Task: estimate the DFT-HSE06 result for orthorhombic Ca₂CoCuN₂ (Pmmm, no. 47).
Answer: calculated widest gap near the Fermi level 1.304 eV, calculated gap between filled and empty levels 1.304 eV and largest spin moment on one atom 1.701 μB

Q: What does vdW-DF3-opt1 give for monoclinic Y₂Pt₆Si (C2/m, no. 12)?
A: The density of states within about 0.2 eV of the Fermi level is 0.387 states/eV per atom.

Task: estimate the PET-OMAD-S (machine-learned potential) result for Hg replacing Al (site 2 of 6) in monoclinic GaAl₆NP₆ (Cm, no. 8) (1 of 18 replaced).
Answer: substitution energy 2.07 eV

Task: estimate the DFT-HSE06 result for a neutral Y interstitial in Y8C4Bi (C2/m) (26-atom cell, from the pure elements) (remark: doubtful: it includes the strain energy of another functional's geometry).
Answer: formation energy 3.48 eV

Task: estimate the DFT-PBEsol result for Ti replacing W in epsilon-ditungsten carbide (1 of 18 replaced).
Answer: substitution energy -1.82 eV

Q: What does DFT-r2SCAN give for the (100) orthorhombic InGaSSe surface (Pmn2₁, no. 31) (film 3.9 angstroms in thickness)?
A: The electron affinity is 4.37 eV.

Task: estimate the PET-OMat-S (machine-learned potential) result for a neutral Ir vacancy in orthorhombic IrCuAl₂ (Cmme, no. 67) (32-atom simulation cell, with respect to the elemental phases).
Answer: formation energy 3.20 eV

Task: estimate the DFT-PBEsol result for tetragonal Ni₆ZnGe (P4/mmm, no. 123).
Answer: density of states within about 0.4 eV of the Fermi level 1.051 states/eV per atom, spin polarisation near the Fermi level -25.07 %, largest spin moment on one atom 0.252 μB and energy of mixing from Ni3Ge and Ni3Zn in the Pm-3m structure 3.296 meV/atom

Q: What does DFT (LDA) give for the (112̄0) rhombohedral CdHgO₂ surface (R3̄m, no. 166) (film 5.2 angstroms in thickness)?
A: The calculated band gap is 1.01 eV.

Task: estimate the EV93 result for the (100) tetragonal Sc₂FeAl₄Ge₂ surface (I4/mmm, no. 139) (film 4.0 angstroms in thickness).
Answer: magnetic moment 0.27 μB per atom

Q: What does SG4 give for a neutral Hf vacancy (15-fold site) in Hf5IrNi2 (Fmmm) (32-atom cell)?
A: The density of states within about 0.4 eV of the Fermi level is 0.999 states/eV per atom.

Task: estimate the r²SCAN+D3(BJ)-ATM+SOC result for orthorhombic Ag₃GaAl₂ (Pmmn, no. 59) (remark: doubtful).
Answer: density of states within about 0.4 eV of the Fermi level 0.213 states/eV per atom

Task: estimate the DFT-r2SCAN result for a neutral Si vacancy in tetragonal Fe₆CoSi (P4/mmm, no. 123) (32 atoms per supercell).
Answer: mean outward shift of the defect site's first shell of neighbours -0.106 Å and largest shift of a host atom 0.106 Å

Task: estimate the DFT (LDA) result for the (001) tetragonal LaIr₄Ge₆ surface (I4̄2m, no. 121) (film 4.5 angstroms in thickness).
Answer: density of states within about 0.2 eV of the Fermi level 0.471 states/eV per atom

Task: estimate the DFT-PBEsol result for rhombohedral Sr₃Ta₂O₈ (R3̄m, no. 166).
Answer: median energy of the optical transitions 8.609 eV

Task: estimate the SG4 result for monoclinic La₂OsFeSi₄ (Pm, no. 6).
Answer: density of states within about 0.4 eV of the Fermi level 0.596 states/eV per atom

Q: What does r²SCAN+SOC give for Sb substituting for Si (site 7 of 11) in Si11C3 (Cm) (1 in 33) (remark: doubtful: it includes the strain energy of another functional's geometry)?
A: The substitution energy is 1.57 eV.

Q: What does SCAN+rVV10 give for Zr substituting for Hf (site 3 of 3) in Hf3NbMo2N6 (R3) (1 in 12)?
A: The density of states within about 0.4 eV of the Fermi level is 0.266 states/eV per atom.

Q: What does r²SCAN+rVV10 give for Sb substituting for Te (site 3 of 4) in Mo3VTe8 (P-6m2) (1 in 24)?
A: The lattice constant a is 3.563 Å, the lattice constant c is 27.89 Å, the mean distance from the doped site to its 3 nearest neighbours is 2.730 Å and the change in volume per atom is -0.911 %.

Task: estimate the DFT (LDA) result for a neutral Cd vacancy in monoclinic CdInGaO₄ (Cm, no. 8) (28 atoms per supercell).
Answer: net spin moment of the cell 2 μB and largest spin moment on one atom 0.268 μB

Q: What does DFT-HSE06 give for the (001) orthorhombic Ba₃SnCl₂ surface (Immm, no. 71) (film 13.7 angstroms in thickness) (remark: doubtful: this k-mesh is coarse for a metal)?
A: The ionization energy is 1.73 eV.

Task: estimate the vdW-DF2 result for RuPd2Pt6 (Immm) (remark: doubtful).
Answer: formation energy 0.01 eV per atom

Task: estimate the optB86b-vdW result for monoclinic nickel monosilicide (C2/m, no. 12) (remark: doubtful: it includes the strain energy of another functional's geometry).
Answer: formation energy -0.40 eV per atom
In experiments on NiSi (Pnma), the formation enthalpy is -85.9 kJ/mol.

Task: estimate the HSE06+D3 result for trigonal Mg₂Al₂Se₃Te₂ (P3̄m1, no. 164).
Answer: volume 25.9 Å³ per atom

Task: estimate the MACE-MPA-0 (machine-learned potential) result for monoclinic ScBi₂AlO₆ (P2₁/c, no. 14).
Answer: formation energy -2.35 eV per atom

Task: estimate the r²SCAN-L result for Bi substituting for Sn (2-fold site) in Sn2InSbSe5 (P21) (1 in 8) (remark: doubtful: it includes the strain energy of another functional's geometry).
Answer: substitution energy 0.58 eV

Q: What does DFT-r2SCAN give for Ge substituting for Si (site 8 of 10) in SnSi5 (P1) (1 in 30)?
A: The substitution energy is -0.01 eV.

Q: What does rVV10 give for Ni replacing Au in triclinic AuSb₂S₂ (P1̄, no. 2) (1 of 6 replaced)?
A: The density of states within about 0.4 eV of the Fermi level is 0.244 states/eV per atom.

Q: What does DFT-HSE06 give for the neutral O interstitial in trigonal Hg₂Zn₄SeTe₅ (P3m1, no. 156) (36 atoms per supercell)?
A: The calculated widest gap near the Fermi level is 0.801 eV and the calculated gap between filled and empty levels is 0.801 eV.

Task: estimate the DFT-HSE06 result for the (010) orthorhombic MgSn₂Sb₂ surface (Cmc2₁, no. 36) (film 8.6 angstroms in thickness).
Answer: calculated smallest direct gap 0.309 eV

Q: What does DFT-r2SCAN give for the (112̄0) hexagonal Sc₄GaC₂Bi surface (P6̄m2, no. 187) (film 5.0 angstroms in thickness)?
A: The surface energy is 1.50 J/m².

Task: estimate the DFT-HSE06 result for the (100) orthorhombic InMnF₃ surface (Ama2, no. 40) (film 4.1 angstroms in thickness) (remark: not the ground state).
Answer: calculated band gap 4.12 eV